Calculated properties

## MgNi4O8 [R-3m], element: O
harmonic phonons (r²SCAN+U, with PBEsol+U's Born charges) results
single-axis r.m.s. atomic displacement √⟨u²⟩ of O at T = 0 K (r2SCAN with Hubbard U): 0.0495 Å
single-axis r.m.s. atomic displacement √⟨u²⟩ of O at T = 298 K (r2SCAN with Hubbard U): 0.069 Å